DFT results

Mn(NH$_3$)$_3$(OH)(H$_2$O)⁺ (aq), trigonal bipyramidal, sextet / ωB97M-V/SMD//B3LYP-D4 with no outer waters / lowest Wiberg bond order from Mn to ammonia: 0.18 / highest Wiberg bond order from Mn to ammonia: 0.20 / Wiberg bond index (WBI) between Mn and the hydroxo ligand: 0.34 / Wiberg index of the manganese–water bond: 0.10